Computed values

crystal  theory  remark  result
a single Cu adatom on two layers of pseudomorphic Ir on Ru(0001)  transition-state theory on PBEsol with r2SCAN+rVV10's prefactor  not checked against measurements; the added element's arrangement is assumed  rate per path of hopping in the easiest direction (25 °C) 5e+09 s⁻¹; rate per path of hopping in the easiest direction (100 °C) 1.7e+10 s⁻¹; rate per path of hopping in the easiest direction (250 °C) 6.9e+10 s⁻¹
single Co adatom on one layer of pseudomorphic Zn on Cu(111)  transition-state theory on r2SCAN+rVV10  not checked against measurements; the added element's arrangement is assumed; only a scale, as the barrier is under 3 kT  rate per path of hopping in the easiest direction (25 °C) 4.8e+11 s⁻¹; rate per path of hopping in the easiest direction (100 °C) 6.9e+11 s⁻¹; rate per path of hopping in the easiest direction (250 °C) 1e+12 s⁻¹; rate per path of hopping in the easiest direction (400 °C) 1.3e+12 s⁻¹
a single Cu adatom on W(110) with Pd in a quarter of its top layer  transition-state theory on RPBE with r2SCAN+rVV10's prefactor  not checked against measurements; the added element's arrangement is assumed  rate per path of hopping in the easiest direction (25 °C) 61000 s⁻¹; rate per path of hopping in the easiest direction (100 °C) 1.9e+06 s⁻¹; rate per path of hopping in the easiest direction (250 °C) 1e+08 s⁻¹; rate per path of hopping in the easiest direction (400 °C) 8.9e+08 s⁻¹
lone Ru adatom on the Zr-alloyed Mo(110) surface, with Zr in 25% of top-layer sites  transition-state theory on RPBE with r2SCAN+rVV10's prefactor  not checked against measurements; the added element's arrangement is assumed  rate per path of hopping in the easiest direction (25 °C) 9.1e-12 s⁻¹; rate per path of hopping in the easiest direction (100 °C) 4.6e-07 s⁻¹; rate per path of hopping in the easiest direction (250 °C) 0.11 s⁻¹; rate per path of hopping in the easiest direction (400 °C) 100 s⁻¹